DFT results

According to LDA+U, NpOSe (space group P4/nmm) has a maximum site-projected spin moment of 2.884 Bohr magnetons.
According to r2SCAN+rVV10, the (010) surface plane of SrMn₂F₆ (space group C2/m) (8.1 Å film) (remark: not the ground state) has a maximum site-projected spin moment of 4.407 Bohr magnetons.
At the r²SCAN level, a substitutional Sb impurity at the vanadium site in Cs₂VF₆ (space group Fm3̄m) (1 in 4) (remark: doubtful: the run may have ended in a false, metastable or unconverged electronic or spin state) shows a maximum site-projected spin moment of 1.118 Bohr magnetons.
At the HSE level, Rb2TlFeO4 (space group I-4) (remark: not the ground state) shows a maximum site-projected spin moment of 4.077 Bohr magnetons.
At the HSEsol level, the (001) surface of cotunnite-type MnF2 (space group Pnma) (6.9 Å film) (remark: not the ground state) shows a maximum site-projected spin moment of 4.414 Bohr magnetons.
At the r²SCAN level, MgCd2CuO4 (space group Cmmm) shows a maximum site-projected spin moment of 0.634 Bohr magnetons.
At the GGA-PBEsol level, the (100) surface plane of KScRu₂O₆ (space group Imm2) (5.6 Å film) shows a maximum site-projected spin moment of 0.000 Bohr magnetons.
According to HSE, Fe₇InN₂ (space group Fm3̄m) has a maximum site-projected spin moment of 3.176 Bohr magnetons.